Simulation summary

According to LAK on r2SCAN geometries, an O atom (bonded to 4 In; 3.26 Å from the defect) at an O vacancy (charge 0; the missing O was bonded to 4 In; nearest metals In at 2.0 Å, In at 2.1 Å, In at 2.5 Å, In at 2.5 Å and Ga at 3.5 Å) in low-density amorphous InGaZnO4 (5.53 g/cm³) (remark: such values missed their lab check; a learned potential made the glass) has a quadrupole coupling C_Q of ¹⁷O of -2.65 MHz.
According to LAK on r2SCAN geometries, an O atom (bonded to 2 In and 2 Zn; 3.35 Å from the defect) at interstitial H (charge -1; as a hydroxyl; nearest metals In at 2.6 Å, Zn at 2.6 Å, In at 2.6 Å, Zn at 2.7 Å and In at 2.9 Å) in amorphous indium zinc oxide with an atomic In:Zn ratio of 1:1 (remark: such values missed their lab check; a learned potential made the glass; it may ionize in a larger cell; metals trap two of the electrons, and in HSE06 such forms are almost never as stable as charge +1; the sign means little, as η is near 1) has a quadrupole coupling C_Q of ¹⁷O of -1.16 MHz.
At the r²SCAN level, an O atom (bonded to 2 In and 1 Ga; to 2 In, 1 Ga and 1 Zn without the defect; 3.39 Å from the defect) at an O vacancy holding one H (charge +1; as H on metal; the missing O was bonded to 3 In and 1 Ga; nearest metals In at 2.2 Å, In at 2.3 Å, Zn at 2.8 Å, In at 2.8 Å and Ga at 3.3 Å) in amorphous multicomponent oxide with In, Ga and Zn cations in a mole ratio of 4:1:1 (remark: such values missed their lab check; a learned potential made the glass) shows a quadrupole coupling C_Q of ¹⁷O of 4.12 MHz and a field-gradient asymmetry η of 0.16.
At the r²SCAN level, an O atom (bonded to 2 In and 2 Ga at 1.96 to 2.34 Å) in amorphous In-Ga-Zn oxide (In:Ga:Zn = 2:1:2) (defect-free, quenched sample 4) (remark: such values missed their lab check; a learned potential made the glass) shows a quadrupole coupling C_Q of ¹⁷O of 2.41 MHz and a field-gradient asymmetry η of 0.85.